formula, space group, system, functional, remark, result
ScAl, Pm-3m, "Cr on Al's site, rich limits set by the pure elements or spontaneous vacancies, ignoring other compounds", optB86b-vdW on r2SCAN geometries, not checked against measurements, dissolution energy of Cr from bulk Cr (Sc-rich) 0.26 eV; dissolution energy of Cr from bulk Cr (Al-rich) 1.21 eV
"bare WC(0001), ending in W", -, "ordered monolayer of the phosphonic acid C18H39O3P (R-PO(OH)2 → RPO3H* + ½ H2, R = octadecyl), molecules packed at 3.42 per nm², 1 to a cell", rev-vdW-DF2, this kind of calculation missed its lab check, "monolayer height, measured from the uncoated surface's highest atom to the molecules' highest atom with H omitted 17.3 Å"
Pmn21-HfO2 (polar orthorhombic) as a freestanding (010) slab 6 cation layers thick, -, "indices for (a, b, c) = (3.4, 5.1, 3.8) Å, 1 H2O(ads) per 26 Å² on each side", PBEsol on r2SCAN+rVV10 geometries, not checked against measurements, E − E_ref (ref.: bulk monoclinic P21/c with isolated H2O at 0 K) 210.0 meV per cation; energy of the parent bulk crystal relative to the bulk monoclinic (P21/c) phase 115.1 meV per cation
amorphous In-Ga-Zn oxide (In:Ga:Zn = 5:1:6), -, "O atom (bonded to 2 In and 1 Ga; 3.74 Å from the defect) at an O vacancy holding one H (charge -1; as H on metal; the missing O was bonded to 4 In; nearest metals In at 1.5 Å, In at 2.1 Å, In at 2.2 Å, In at 2.5 Å and Zn at 3.7 Å)", LAK on r2SCAN geometries, "such values missed their lab check; a learned potential made the glass; it may ionize in a larger cell; metals trap two of the electrons, and in HSE06 such forms are almost never as stable as charge +1", C_Q(¹⁷O) 3.91 MHz
cubic diamond (carbon), -, "nearest-neighbor Sn_C–Be_C pair, charge state -1, total spin 1/2, approximate point group C3v", DD-PBE0 on HSE06 geometries, -, total spin population on the Be atoms 0.22 electrons; total spin population on the C atoms 0.58 electrons; total spin population on the Sn atoms 0.20 electrons
Ga-Zn-O in the amorphous phase (Ga:Zn at. ratio 2:1), -, "O atom (bonded to 1 Ga and 2 Zn; 3.23 Å from the defect) at an O vacancy (charge +2; the missing O was bonded to 3 Ga; nearest metals Ga at 1.7 Å, Ga at 1.9 Å, Ga at 2.5 Å, Ga at 3.3 Å and Zn at 3.3 Å)", HSE06 on r2SCAN geometries, "such values missed their lab check; a learned potential made the glass; includes a lasting rearrangement of the glass; the sign means little, as η is near 1", C_Q(¹⁷O) -3.34 MHz
AlHCl2 adsorbed on Al/Ru-terminated RuAl(110), -, -, optB88-vdW//rev-vdW-DF2, "the same calculation in rev-vdW-DF2 missed its lab check; some starts fell apart, so it may be short-lived", "adsorption energy (negative values indicate binding) -2.83 eV; E_f [reference phases: Al(s), HCl(g), H2(g)] -4.74 eV"
Cl dopant at the O site of amorphous In-Zn-O with cation ratio In:Zn = 2:1, -, "O site, d(O–Zn) = 1.96, 2.04 Å and d(O–In) = 2.13, 2.20 Å in the defect-free cell, EF = E_CBM, chemical potentials from ½Cl2 and ½O2", r2SCAN, a learned potential made the glass; not checked against measurements; one site in one model, formation energy in charge state +1 1.12 eV
"C replacing O, with added H, close to the interface of the a-SiO2/a-InGaZnO4 heterostructure, model no. 2", -, "d_int = 3.4 Å (in a-InGaZnO4, from interface #2)", TASK, one site in one model; a metastable level in HSE06; the glass itself may hold the carrier; includes a wider rearrangement of the stack; the same calculation in HSE06 missed its lab check, (+3/+2) charge transition level above the VBM of amorphous InGaZnO4 1.57 eV
amorphous In-Ga-Zn oxide (In:Ga:Zn = 1:3:6), -, "O atom (neighbours Ga at 1.90 Å (which has 4 O), Zn at 1.97 Å (4 O), Zn at 2.03 Å (3 O), In at 2.17 Å (5 O); 2.61 Å from the defect) at an O vacancy (charge 0; the missing O was bonded to 1 Ga and 3 Zn; nearest metals Ga at 1.6 Å, Zn at 1.7 Å, Zn at 1.8 Å, Zn at 2.7 Å and Zn at 3.0 Å)", r2SCAN, such values missed their lab check; a learned potential made the glass, C_Q(¹⁷O) 2.13 MHz; quadrupole asymmetry parameter η 0.12
gaseous BMe2(Me-amd), -, "name: (N,N'-dimethylacetamidinato)dimethylborane", PBE0-D3(BJ)//ωB97X-D3(BJ), not checked against measurements, vertical ionisation energy (VIE) 7.87 eV; ionization energy (adiabatic) 7.52 eV
bare Pt(111), -, "ordered monolayer of the sulfonic acid C8H18O3S (R-SO3H → RSO3* + ½ H2, R = octyl)", r2SCAN+rVV10 on rev-vdW-DF2 geometries, "not checked against measurements; a small difference, which magnifies errors; at one density or more, includes a rearrangement of the surface", reaction energy per additional molecule as coverage goes from 3.75 to 4.28 nm⁻² (negative if favourable) -2.2 eV; reaction energy per additional molecule as coverage goes from 4.28 to 5.00 nm⁻² (negative if favourable) -0.7 eV
pristine monoclinic ZrO2(-111), -, "surface Zr atom (bonded to 6 O, and to N of the adsorbate; 1.0 Å below the adsorbate-free surface's top heavy atom; one of 3 alike) beside intact adsorbed ZrCp(NMe2)3, surface coverage 0.75 nm⁻²", r2SCAN ΔSCF on r2SCAN+rVV10 geometries, "its lab check passed, but had no case like this; less sure for a transition metal in a compound", "Zr 3d5/2 binding energy shift relative to the substrate peak -0.02 eV; Zr 3d5/2 core-level shift excluding final-state screening, relative to the same line of the substrate 0.05 eV; ΔBE_final(Zr 3d5/2) vs. substrate peak -0.07 eV"
Ru(0001) (clean), -, "band of the in-plane vibration of H bonded to three Ru (mixed with the bend of NH bonded to three Ru; 2 modes per cell) at the reacting site after the step NH2* → NH* + H* (earlier: NH2 is adsorbed alone), computational cell 1.0 nm² in area", PBEsol, such values missed their lab check in r2SCAN+rVV10; the product may have lower forms, intensity-weighted band centre (harmonic) 772 cm^-1
fivefold site of ScF3(100), -, "reaction Sc(NMe2)2* + F* + Ga(NMe2)3(g) → Sc(NMe2)3* + GaF(NMe2)2(g) at a top Sc atom (originally bonded to 5 F), periodic surface cell, 1.62 nm² in area", RPBE//r2SCAN+rVV10, not checked against measurements; a state may be metastable; includes a rearrangement of the surface, energy change on ligand uptake 0.92 eV
IGZO, -, "PKA on the O sublattice, layered Ga/Zn-ordered structure (b < a < c), 1 Ga + 3 In bonded neighbours, 182-atom box, T = 0 K, kick [-1 0.49 -0.37], 60° off the nearest bond direction, miss distance 0.8 Å to the Zn atom 3.7 Å ahead, single 20.6 eV run", r2SCAN molecular dynamics, "may be off, as a trajectory didn't conserve energy well; may depend on the k-points and the cell's size", ΔE_pot at 2.85 fs (relative to the pristine crystal) 0.92 eV; ΔE_pot at 4.29 fs (relative to the pristine crystal) 1.88 eV; ΔE_pot at 5.74 fs (relative to the pristine crystal) 2.96 eV; ΔE_pot at 8.75 fs (relative to the pristine crystal) 5.29 eV; ΔE_pot at 12.84 fs (relative to the pristine crystal) 8.03 eV; ΔE_pot at 18.42 fs (relative to the pristine crystal) 11.48 eV
missing O atom near the interface of Al2O3 on In0.5Ga0.5As(001) terminated by cations, -, "1.0 Å into the amorphous Al2O3 from interface 1, the upper cation-terminated (001) face of In0.5Ga0.5As against Al2O3, total charge 0, reaction: the O vacancy + H2 → 2 H on its cations", HISS, one path at one site in one model; not checked against measurements, relative energy of the initial state (zero: separated neutral site and H2 gas molecule) 0.58 eV; transition-state energy relative to the isolated neutral site and gas-phase H2 1.01 eV; energy of the final state with respect to the neutral site plus free H2 -0.93 eV
a shorted capacitor of polar (Pca21) Hf0.5Zr0.5O2 (111) between Ru(0001) electrodes, -, "6 cation planes thick, ordered alloy, hcp Ru strained to fit the film, abrupt single-domain model, polarization counted from cubic fluorite, with In in place of all the outermost cations and 1/2 O removed for each outermost cation at its top interface, polarized toward the top interface", PBEsol on r2SCAN+rVV10 geometries, the same calculation in HSE06 missed its lab check, φBn at the interface where P points from the electrode into the film 1.62 eV; n-type Schottky barrier with polarisation pointing towards the interface 2.58 eV; φBp at the interface where P points from the electrode into the film 2.38 eV; hole injection barrier at the electrode to which the polarization points 1.42 eV
"Sc/Mo co-substituted Pca2₁ ZrO2 (Sc on 12.5% of cation sites, Mo on 6.25% of cation sites)", -, "σ = 0, one Zr26Sc4Mo2O64 SQS supercell, coherent polarization reversal with polar/spacer layer exchange", r2SCAN, not checked against measurements; another path to the same state is lower, energy barrier for polarization reversal 41.7 meV per formula unit
Mn substituting for Si at the Σ5 (310)[001] symmetric tilt grain boundary in fluorite CoSi2, -, 1.12 solute atoms per nm², PBEsol + Landauer transport, the same calculation in r2SCAN missed its lab check on pure metals' clean boundaries; a lower structure may exist; what a magnetic solute adds depends strongly on the functional; may not be converged, solute-induced increase in specific grain boundary resistance 0.24 fΩ m²; AR 2.47 fΩ m²; average probability of electron reflection 66.6 %; Landauer G/A 0.2698 ×10¹⁵ S/m²
hydroxylated wurtzite ZnO(0001) surface with a bridging OH density of 5.6 nm⁻², -, "reaction O-H* + Zn(acac)2 → O-Zn(acac)* + Hacac (first ligand exchange), slab model with a 1.08 nm² lateral cell", HSE06-D3(BJ)//r2SCAN+rVV10, r2SCAN+rVV10 missed its lab check on barriers; crowded by its periodic images; the polar slab has an unscreened field, "surface reaction barrier from the adsorbed reactant, E_act 1.32 eV; relative energy of the transition state (zero = separated reactants) -0.91 eV; reverse barrier (from the adsorbed state) 0.70 eV"
disilicon dinitride oxide, Cmc21, "nearest-neighbor F_O–Al_Si pair, charge -1, spin 1/2, about C1 symmetry, nucleus: Si with 3 N at 1.75 to 1.78 Å and 1 F at 1.93 Å, with the most spin", DD-PBE0 on HSE06 geometries, this charge is never the stable one, spin density integrated over the atom's Voronoi cell 0.443 electrons
homogeneous gas reaction SiCl(CH3)3 + SiF2 → CH3Si(CH3)2SiClF2 (bond insertion), -, -, CCSD(T)//ωB97X-D3(BJ), -, H(products) − H(reactants) at 298 K -121.1 kJ/mol
"missing O atom with F added, near the boundary of amorphous La2O3 on amorphous SiO2", -, "d_int = 6.1 Å (in a-La2O3, from interface #1)", r2SCAN, one site in one model; a metastable level in HSE06; includes a wider rearrangement of the stack; involves a charge at which the stack's own anions bond to each other; the same calculation in HSE06 missed its lab check, (+3/+2) charge transition level above the VBM of amorphous La2O3 0.97 eV
am-Ga2O3, -, "O atom (bonded to 3 Ga; 2.67 Å from the defect) at an O vacancy holding one H (charge +1; as H on metal; the missing O was bonded to 3 Ga; nearest metals Ga at 1.8 Å, Ga at 2.2 Å, Ga at 2.3 Å, Ga at 3.1 Å and Ga at 3.6 Å)", r2SCAN, "not checked against measurements; a learned potential made the glass; without the cell's charged background, about 0.2 eV higher per unit of positive charge; with the core hole its sign may differ", "initial-state chemical shift of the O 1s binding energy from its mean in the defect-free film 0.56 eV; initial-state contribution to the O 1s binding energy shift, referenced to the same atom with no defect present 0.29 eV"
amorphous GeS2, -, "one Xe atom, at one cell's lowest site, centred 3.34 Å from the nearest atom of the undisturbed glass, closest contact Xe to S 3.51 Å, at rest", r2SCAN+rVV10, a learned potential made the glass, Bader charge on Xe 0.03 e; maximum atomic displacement of the glass 0.24 Å; deformation energy of the glass 0.07 eV
InSb(110) clean surface, -, "reaction Ga(C2H5)3(g) → Ga(C2H5)2* + C2H5* (dissociative adsorption; Ga(C2H5)2 goes to the Sb atom and C2H5 to the In atom) at two bonded surface atoms (bare In and bare Sb), slab model with a 1.80 nm² lateral cell", transition-state theory on r2SCAN+rVV10, this method missed its lab check on barriers, "base-10 logarithm of the rate constant (s⁻¹) at 300 °C, with the adsorbed state as the initial state 9.8; base-10 logarithm of the rate constant (s⁻¹) at 400 °C, with the adsorbed state as the initial state 10.1; base-10 logarithm of the rate constant (s⁻¹) at 500 °C, with the adsorbed state as the initial state 10.4"
a-In–Ga–Zn–O with cation ratio In:Ga:Zn = 1:1:2, -, "O atom (bonded to 2 In and 2 Zn; 3.87 Å from the defect) at interstitial H (charge +1; as a hydroxyl; nearest metals Zn at 2.4 Å, Zn at 2.6 Å, Zn at 2.8 Å, Ga at 2.9 Å and In at 3.0 Å)", r2SCAN, "not checked against measurements; a learned potential made the glass; includes a lasting rearrangement of the glass; without the cell's charged background, about 0.2 eV higher per unit of positive charge; with the core hole its sign may differ", "initial-state chemical shift of the O 1s binding energy from its mean in the defect-free film -0.30 eV; initial-state contribution to the O 1s binding energy shift, referenced to the same atom with no defect present 0.35 eV"
a-In–Ga–Zn–O with cation ratio In:Ga:Zn = 1:2:1, -, "O atom (bonded to 1 In and 2 Ga; 3.68 Å from the defect) at an O vacancy with one H 2.4 Å away (charge -1; as H on metal; the missing O was bonded to 3 Ga; the metals nearest to the vacant site are Ga at 1.4 Å, Zn at 2.0 Å, Ga at 2.3 Å, Zn at 3.0 Å and Ga at 3.2 Å)", HSE06 on r2SCAN geometries, "such values missed their lab check; a learned potential made the glass; metals trap two of the electrons, and in HSE06 such forms are almost never as stable as charge +1", C_Q(¹⁷O) 5.86 MHz
Ga3AlP4, P-43m, "Nb on Ga's site, an ordered alloy, in the growth that favours it most, with chemical potentials relative to the elements of -1.22 eV for Nb and -0.06 eV for Ga", r2SCAN with HSE06 band edges, not checked against measurements, charge-state +2 formation energy (EF at the VB maximum) 1.82 eV; charge-state +1 formation energy (EF at the VB maximum) 2.03 eV; charge-state 0 formation energy (EF at the VB maximum) 2.78 eV; charge-state -1 formation energy (EF at the VB maximum) 5.00 eV; formation energy with the Fermi level at midgap 2.78 eV
β-Si3N4(0001) bearing 6.0 NH2 groups and 6.0 NH groups per nm², -, "reaction N-Zr(NEtMe)3* + NH3 → N-Zr(NH2)(NEtMe)2* + HNEtMe (co-reactant's ligand exchange; following N-H* + Zr(NEtMe)4 → N-Zr(NEtMe)3* + HNEtMe; the grafted Zr is bonded to one NH and one NH2 of the surface), slab model with a 1.50 nm² lateral cell", transition-state theory on ωB97M-V//r2SCAN+rVV10 with a CCSD(T) cluster correction, r2SCAN+rVV10 missed its lab check on barriers, "base-10 logarithm of the rate constant (s⁻¹) at 300 °C, with the adsorbed state as the initial state 4.9; base-10 logarithm of the rate constant (s⁻¹) at 400 °C, with the adsorbed state as the initial state 6.1"
an antiparallel bilayer of CdI2-type CaCl2 in AbC CbA stacking, -, "sites lettered from the bottom, anions in capitals", optB86b-vdW, not checked against measurements, relative energy ΔE (reference: AbC AcB stacking) 70.35 meV per unit cell; spacing of the atomic planes bounding the van der Waals gap 3.652 Å